Computed values

triclinic Na2ZrGe2O7 (No. 2) was studied in HSE06, where its calculated lowest direct bandgap equals 5.76 eV and its density equals 4.04 g/cm3.